r2SCAN run on monoclinic NaOH in P21/m (remark: doubtful) finished: c-axis lattice parameter = 5.726 angstrom
PBEsol run on Fe2P-type GePt₂(10-10) in P-62m, #189, 17.6 Å film finished: work function φ = 5.2 eV
r2SCAN run on CN₃Nb₆Si₂ in Amm2, #38 finished: E_f = -0.5 eV per atom
PBE run on ThCr2Si2-type Co₂P₂Sr(1 0 1), 10.6 Å film finished: electronic DOS in a window of about ±0.2 eV centered on the Fermi energy = 0.639 states/eV per atom